DFT results

formula, space group, system, functional, result
tetragonal Zn2SnGeN4, "I-4, No. 82", -, r2SCAN meta-GGA, a-axis lattice constant 4.651 Å; c-axis length 9.179 Å
Hf2NbS3Te3, P3m1, "neutral Hf interstitial, 36-atom cell", HSE06+D3(BJ), N(E) within ~0.4 eV of EF 0.234 states/eV per atom
trigonal In5GaN5Sb, "P3m1, No. 156", "V(N) (q = 0) center (site 4 of 5), simulation box of 36 atoms", mBEEF, N(E) within ~0.4 eV of EF 0.147 states/eV per atom
YRhAl4Ge2, R-3m, "Co substituting for Rh, 1 in 4", HSE12s, N(E) within ~0.4 eV of EF 0.222 states/eV per atom